Computed values

CdMnGa4S8 (P-4), temperature: 300, mass of: Cd, mass: 65.4 / Boltzmann equation in r2SCAN+rVV10, with Cd's mass set to 65.4 (remark: without scattering by spins) / κl,b (300 K, BTE, r2SCAN, mass substitution on one element): 8.14 W m⁻¹ K⁻¹ / c-axis lattice thermal conductivity at room temperature from the Boltzmann transport equation in r2SCAN with the atomic mass of one element altered: 10.83 W m⁻¹ K⁻¹
Hf2InN (P6_3/mmc, #194), temperature: 300, mass of: N, mass: 56.0 / Boltzmann equation in r2SCAN, with N's mass set to 56 (remark: without scattering by electrons; metallic, and in good metals electrons carry most of the heat; the lattice part leaves out scattering by electrons, so may be too high) / κl,b (300 K, BTE, r2SCAN, mass substitution on one element): 16.30 W m⁻¹ K⁻¹ / c-axis lattice thermal conductivity at room temperature from the Boltzmann transport equation in r2SCAN with the atomic mass of one element altered: 8.71 W m⁻¹ K⁻¹